Crystal & Case & Functional & Remark & Result \\
\hline
clean amorphous Al$_2$O$_3$ surface & surface Al atom (bonded to 3 O, and to O of the adsorbate; 0.1 Å below the adsorbate-free surface's top heavy atom) beside intact adsorbed acetylacetone (enol), adsorbate coverage of 0.90 per nm² & r2SCAN ΔSCF on r2SCAN+rVV10 geometries & one small patch, and a learned potential made the glass; at best metastable, as a reacted form is lower & XPS chemical shift of Al 2p3/2 from the substrate component -0.44 eV; initial-state contribution to the substrate-referenced aluminum 2p3/2 binding-energy shift -0.72 eV; Al 2p3/2 core-level shift from the substrate line (final-state part only) 0.28 eV \\
wurtzite-phase ZnO(0001) after fluorination, with 5.6 bridging F per nm² & etch step *ZnF2 + HF(g) → *ZnF2-F + H (on 1 O), where F is shared with Zn and Zn (HF splitting its H-F bond), simulation box with 1.08 nm² in-plane area & r2SCAN+rVV10 & the polar slab has an unscreened field & dipole moment change Δμ$_z$ per cell (z pointing out of the surface, after minus before the step, any volatile product removed) -0.06 e Å \\
substitutional Cl on the Sc sublattice at the Al$_3$Sc(111)/N-terminated wurtzite AlN(000-1) coincidence interface & area per solute 1.16 nm², supercell with 4:13 surface cells, rotation angle 13.9°, in-plane strains in AlN of 3.2% and 3.2% & RPBE & the same calculation in r2SCAN missed its lab check; an idealized interface, with no sites tried inside the AlN; a lower, rearranged form isn't counted; the conductor would break within itself first; the fracture surfaces are metastable & Δ(2γ_int) per solute atom in the Rice-Wang model, solute on the Al$_3$Sc fracture surface (negative = embrittling) -1.44 eV \\
aqueous cleavage of the Si-O bond of SiH(SiH3)2-OH (a cluster model of silicon) by OH⁻ & 3 added explicit waters, c(etchant) = 1 mol/L, along the associative path & ωB97M-V/C-PCM//B3LYP-D4 & this method missed its lab check & free energy of the pre-reaction complex with respect to the isolated reactants at 25 °C -18.0 kJ mol⁻¹; G$_{rel}$ of the 1st TS (forming Si–O bond, 25 °C, zero at separated reactants) 31.3 kJ mol⁻¹; free energy ΔG of the reaction intermediate referenced to infinitely separated reactants (adduct, 25 °C) 7.2 kJ mol⁻¹; G$_{rel}$ of transition state 2 (H transfer and Si–O bond rupture, 25 °C, zero at the isolated reactants) 32.3 kJ mol⁻¹; Gibbs energy ΔG of the post-reactive complex relative to the reactants at infinite separation (25 °C) -18.0 kJ mol⁻¹ \\